First-principles data

Calculations on Nb1 Rh3 (space group P6₃/mmc, #194) with DFT (r2SCAN) yield a reflectance at 450 nm of 69 %, a reflectance at 550 nm of 62 %, a reflectance at 633 nm of 57 % and a reflectance at 650 nm of 57 %.
Calculations on Ag1 Pd1 Se4 Sn1 (space group Imma, #74) with hybrid DFT (HSE06) yield a calculated E_gap of 0.0 eV.
With r2SCAN+rVV10, we obtain for Pu2 Rb1 Se6 Tl3 (space group C2/m, #12) a V/N of 30 Å³/atom.
With DFT (r2SCAN), we obtain for Au4 In1 Sn12 (space group Im-3, #204) a DOS(EF) (with SOC) of 0.43 per eV per atom.
Calculations on the Mössbauer hyperfine parameters of 119Sn in F8 La2 Sn1 (space group C2/m, #12) with DFT (r2SCAN) yield a δIS (Sn, rel. to CaSnO₃ or SnO₂) of 4.72 mm/s, a Sn quadrupole splitting of -0.51 mm/s, a Vzz at the Sn nucleus of 6.01 ×10²¹ V/m² and an EFG asymmetry parameter η at the Sn site of 0.36.
With DFT (r2SCAN), we obtain for In1 Pd9 Zr2 (space group I4mm, #107) a 4d orbital population per Zr atom (occupied states) of 2.7, an occupied Zr 4d band centre relative to EF of -3.27 eV, a 4d orbital population per Pd atom (occupied states) of 9.3, an occupied Pd 4d band centre relative to EF of -3.12 eV, a 5s orbital population per In atom (occupied states) of 1.2 and an occupied In 5s band centre relative to EF of -5.94 eV.
Calculations on Ca1 O6 Rh1 Sr2 (space group P2₁/c, #14) with DFT (r2SCAN) yield a first-order pressure coefficient of the electronic gap of 4.5 meV/GPa, a calculated hydrostatic deformation potential of the gap (dE_g/dlnV) of -0.55 eV, a logarithmic derivative of the magnetic moment with respect to volume of 0.14 and a bulk modulus −V(∂P/∂V) of 122 GPa.
Calculations on Ag1 Al4 Pt3 Y2 (space group P-4m2, #115) with DFT (r2SCAN) yield a 3p orbital population per Al atom (occupied states) of 2.3 and an occupied Al 3p band centre relative to EF of -3.27 eV.